Calculated properties

At the r²SCAN level, an O atom (bonded to 1 In, 1 Ga and 1 Zn; to 1 In, 1 Ga and 2 Zn without the defect; 2.80 Å from the defect) at an O vacancy (charge 0; the missing O was bonded to 2 In and 1 Ga; nearest metals In at 1.5 Å, In at 2.0 Å, Ga at 2.9 Å, Ga at 3.2 Å and In at 3.2 Å) in low-density amorphous InGaZnO4 (5.53 g/cm³) (remark: not checked against measurements; a learned potential made the glass; with the core hole its sign may differ) shows an initial-state ΔBE(O 1s) vs. the O mean in the defect-free film of 0.19 eV and a defect-induced initial-state shift in the O 1s binding energy of the same atom of 0.04 eV.